Calculated properties

When rhombohedral HfV₂TiSi₄ (#160) (lattice fixed to that of HfTa₂TiSi₄) is calculated with rSCAN, the density of states within about 0.2 eV of the Fermi level is 0.733 states/eV per atom.